First-principles data

| Compound | Symmetry | Functional | Result |
|---|---|---|---|
| BaCuSn4 | Cmcm, orthorhombic | r²SCAN | spectral reflectance R(λ) at 450 nm 67 %; spectral reflectance R(λ) at 550 nm 69 %; spectral reflectance R(λ) at 633 nm 71 %; spectral reflectance R(λ) at 650 nm 71 % |
| La2Se3 (dilanthanum triselenide) | Pnma, orthorhombic | r2SCAN+rVV10 | mean Bader atomic volume of lanthanum 21.7 Å³; mean Bader atomic volume of selenium 32.3 Å³ |